With optB88-vdW//rev-vdW-DF2, we obtain for MoF6_ads + SiH3_ads → MoF5_ads + SiH3F_ads over Mo(111) (remark: this method puts whole depositions too far uphill) a ΔE_rxn (species adsorbed separately) of -0.83 eV. Calculations on dissociation of adsorbed CCN into adsorbed C2 and an adsorbed N atom on Si-terminated MnP-type RhSi(011) (axes b < a < c) with rev-vdW-DF2 (remark: not checked against measurements) yield a ΔE_rxn (species adsorbed separately) of 1.33 eV. With rev-vdW-DF2, we obtain for the reaction cyclo[CCCH2CH2CCCHCH]* → CCH2CH2CCCHCHC* on Ru(0001) (remark: not checked against measurements) a ΔE_rxn (species adsorbed separately) of -0.84 eV. Calculations on the reaction Al(Cp)* → Al* + (Cp)* on Al/Co-terminated CoAl(110) with optB88-vdW//rev-vdW-DF2 (remark: this method puts whole depositions too far uphill) yield a ΔE_rxn (species adsorbed separately) of 0.53 eV. With rev-vdW-DF2, we obtain for the reaction cyclo[C(C)CCHCHCH]* → CCHCHCHCC* on Rh(111) (remark: not checked against measurements) a ΔE_rxn (species adsorbed separately) of -0.41 eV. With rev-vdW-DF2, we obtain for Al(CH3)2ClF* + RhF5* → Rh(CH3)F5* + Al(CH3)ClF* on RhAl(110) (Al/Rh termination) (remark: this method puts whole depositions too far uphill) a ΔE_rxn (species adsorbed separately) of 0.78 eV. With r2SCAN+rVV10, we obtain for the reaction [C2H3O2]* + RuCp2 → C5H5* + [C2H3O2]Ru(C5H5) (RuCp2 = bis(cyclopentadienyl)ruthenium) at a full inhibitor layer of acetic acid (bound by AcOH + OH* → C2H3O2* + H2O; 3.4 per nm²) on OH-terminated amorphous SiO2 (4.1 OH nm⁻²) (cell footprint 1.45 nm²) (remark: not checked against measurements; one patch of a glass that a learned potential made; the slab has a lower form) a ΔEr for forming the adsorbed products from the non-interacting reactants of 1.18 eV. Calculations on the surface reaction NH3(ads) + O(ads) → NH2(ads) + OH(ads) on Co(0001) with r2SCAN+rVV10//rev-vdW-DF2 (remark: not checked against measurements) yield a ΔE_rxn (species adsorbed separately) of -0.07 eV.